Computed values

With HSE06 on r2SCAN geometries, we obtain for an O atom (bonded to 1 In, 1 Ga and 1 Zn; 3.46 Å from the defect) at interstitial H (charge +1; as a hydroxyl; nearest metals Zn at 2.3 Å, In at 2.7 Å, In at 2.7 Å, In at 2.8 Å and Zn at 3.0 Å) in a-InGaZnO₄ obtained at a quenching rate of 3 K ps⁻¹ (remark: such values missed their lab check; a learned potential made the glass) a quadrupole coupling C_Q of ¹⁷O of 4.56 MHz.